First-principles data

Formula, Space group, Method, N(EF) with SOC [per eV per atom]
PtSrAs, "P-6m2, hexagonal", DFT-r2SCAN, 0.54
Sn₉CaSr₂, "P4/mmm, tetragonal", DFT-r2SCAN, 0.23